r2SCAN run on B₂IrRu (P-6m2), 99Ru Mössbauer resonance finished: Ru Mössbauer isomer shift with respect to ruthenium metal = -0.28 mm/s, e²qQ for Ru = -0.06 mm/s, principal component of the electric field gradient at the ruthenium site = -0.72 ×10²¹ V/m², EFG asymmetry parameter η at the Ru site = 0.00
r2SCAN run on LaNPRu₂ (Cmcm), 99Ru Mössbauer resonance finished: Ru Mössbauer isomer shift with respect to ruthenium metal = -0.40 mm/s, e²qQ for Ru = 0.42 mm/s, principal component of the electric field gradient at the ruthenium site = 5.45 ×10²¹ V/m², EFG asymmetry parameter η at the Ru site = 0.71